* TiGeSi (010) surface [#43], film 4.3 angstroms in thickness: GGA-PBEsol density of states within about 0.2 eV of the Fermi level 0.717 states/eV per atom
* SnZrS4 [#10], 2D slab, 2-layer: HSE computed smallest direct gap 1.765 eV
* HfSSe [#156], 2D slab, 1L: PBE0@PBE (remark: doubtful: the k-mesh, or the interpolation on it, may be too coarse) computed band gap 2.23 eV
* TiHfSi4 (010) surface [#38], film 5.4 angstroms in thickness: GGA-PBEsol surface energy 2.27 J/m2
* SnSiO4 [#65], neutral Vac_O (next to 1 Si and 2 Sn), biaxial ε∥ = +1.5% on (001) ≡ {001}_tet, 24 atoms/cell: GGA-PBEsol mean outward shift of the defect site's first shell of neighbours -0.096 Å, largest shift of a host atom 0.219 Å
* Hf3Se5Te [#146], 2D slab, 1L: PBE+D3(BJ) cleavage energy 0.42 J/m2
* WTaN2 (100) surface [#44], film 5.8 angstroms in thickness: r²SCAN surface energy 2.57 J/m2
* Sn2GeSi [#160]: GGA-PBE volume 28.9 Å³/atom